Calculated properties

## Cu16Zn7NiSn8S32 (space group P1)
DFT (r2SCAN) results
max. atomic moment: 1.25 μB
magnetization: 0.00 T
energy change from FM to the most stable non-FM ordering: -2 meV per magnetic atom

## ZrNb2Te6 (space group C2/m)
r2SCAN+D4 results
max. atomic moment: 0.42 μB
magnetization: 0.00 T
magnitude of the spin polarisation P at the Fermi energy: 0.00 %
energy change from FM to the most stable non-FM ordering: -16 meV per magnetic atom

## Zr2Ni3 (space group Cmcm)
DFT (r2SCAN) results
max. atomic moment: 0.38 μB
magnetization: 0.00 T
magnitude of the spin polarisation P at the Fermi energy: 0.00 %
energy change from FM to the most stable non-FM ordering: -4 meV per magnetic atom

## MnGaF5 (space group C2/c)
r2SCAN+rVV10 results
max. atomic moment: 4.15 μB
magnetization: 0.00 T
energy change from FM to the most stable non-FM ordering: -5 meV per magnetic atom